Computed values

monoclinic HfO2 (P21/c), Lu on Hf's site next to a vacancy of O, charge +1, on the O site with 3 Hf at 2.04 to 2.14 Å, atom: O with 2 Hf at 1.99 to 2.10 Å and 1 Lu at 2.21 Å, 2.2 Å from the defect by r²SCAN => ground-state Bader charge of O -1.32 e, Δq<sub>Bader</sub>(O) relative to the pristine bulk -0.02 e
(101)-oriented α-cristobalite SiO<sub>2</sub> with a single-silanol surface concentration of 4.9 × 10¹⁴ cm⁻², surface O atom (bonded to Si, and to Si of the adsorbate; level with the adsorbate-free surface's top heavy atom) beside the adsorbed product of the step O-SiH2(NHtBu)* + O3 → O-SiH(NHtBu)(OOOH)* (earlier: SiH2(NHtBu)2 binds at O-H and loses NHtBu as tBuNH2), at a coverage of 0.61/nm² by r²SCAN on r²SCAN+rVV10 geometries (remark: the product may have lower forms) => Bader charge on O in the ground state -1.62 e, final-state partial charge on O from Bader analysis, including the charge of the core hole -0.90 e
clean amorphous Al<sub>2</sub>O<sub>3</sub>, surface O atom (bonded to Al, and to C of the adsorbate; 0.6 Å above the adsorbate-free surface's top heavy atom) beside reacted CF2 (split into CF (on Al and O) and F (on Al)), at a coverage of 0.90/nm² by r²SCAN on r²SCAN+rVV10 geometries (remark: one small patch, and a learned potential made the glass; other products may be lower; less sure, as electrons probably drifted into a level that the hole pulls down) => final-state partial charge on O from Bader analysis, including the charge of the core hole -0.74 e